At the r2SCAN+rVV10 level, bis(ethylcyclopentadienyl)ruthenium adsorbed on a full inhibitor layer of butylamine (bound by BuNH2 → C4H10N* + ½ H2; 6.1 per nm²), less one molecule per cell, on bare Cu(111) surface (1.48 nm² supercell) (remark: not checked against measurements) shows a molecular adsorption energy (negative if bound) of -0.73 eV.
According to optB88-vdW//r2SCAN+rVV10, MoO2Br2 adsorbed on a full inhibitor layer of aniline (bound by aniline → C6H6N* + ½ H2; 4.5 per nm²), less one molecule per cell, on bare TiN(100) (1.78 nm² cell) (remark: not checked against measurements) has a molecular adsorption energy (negative if bound) of -3.67 eV.
According to ωB97M-V//r2SCAN+rVV10, methoxo(methyl)bis(methylcyclopentadienyl)hafnium adsorbed on a full inhibitor layer of bis(dimethylamino)dimethylsilane (bound by SiMe2(NMe2)2 + H* → SiC4H12N* + C2H7N; 1.7 per nm²), less one molecule per cell, on a-HfO2 with an OH site density of 6.7 sites/nm² (1.19 nm² supercell) (remark: not checked against measurements; one patch of a glass that a learned potential made) has a molecular adsorption energy (negative if bound) of -1.55 eV.
According to r2SCAN+rVV10, 1,2,4-triazole adsorbed on bare Ru(0001) surface (1.01 nm² supercell) has a molecular adsorption energy (negative if bound) of -1.63 eV.